Computed values

Compound	Symmetry	Case	Functional	Remark	Result
Cs2Rb2Br3I	Cmmm	-	r2SCAN	doubtful	directionally averaged hole effective mass (harmonic mean) 2.113 m_e
Al₄Cu₂AgIr	Cmm2, No. 35	-	PET-OMat-S (machine-learned potential)	-	V/N 14.3 Å^3/atom
Si₃Ge₂Sn	I-4m2, No. 119	uniaxial [001] strain of +2.4%	B3LYP	-	computed lowest direct bandgap 1.403 eV
Al₂ZnCuLa	I-4m2, No. 119	-	HSE06	-	minimum optical phonon frequency ω_min at the Γ point (imaginary modes negative) 62.56 cm^-1
NaSbTe2	R3m	-	r2SCAN	-	ΔE_f -0.52 eV atom⁻¹
IrTeCl	P3m1, No. 156	-	LDA	-	minimum optical phonon frequency ω_min at the Γ point (imaginary modes negative) 167.2 cm^-1
η-Sn₄Au	Ccce, No. 68	(001) in-plane biaxial strain of -0.8%	LDA	-	DOS within ~0.2 eV of E_F 0.442 states/eV per atom
ScGd₃O	Pm-3m, No. 221	-	r2SCAN	not the ground state	ΔE_f -1.17 eV atom⁻¹
Pb₃S₂BrCl	Cm, No. 8	-	mBEEF	-	directionally averaged hole effective mass (harmonic mean) 0.429 m_e; ΔE_mix vs. C2/m Pb₃S₂Br₂ and C2/m Pb₃S₂Cl₂ 1.150 meV per atom
Rh₂TaMg	P4/mmm, No. 123	-	PBEsol	without LO-TO splitting	maximum zone-center phonon frequency (no LO-TO splitting) 292 cm^-1
CaAl2Te4	I422	on the lattice of SrAl2Te4	r2SCAN	-	computed lowest direct bandgap 1.883 eV
ordered AlP₀.₈₇₅As₀.₁₂₅	R3m, No. 160	-	PET-OMAD-S (machine-learned potential)	without LO-TO splitting	maximum zone-center phonon frequency (no LO-TO splitting) 464 cm^-1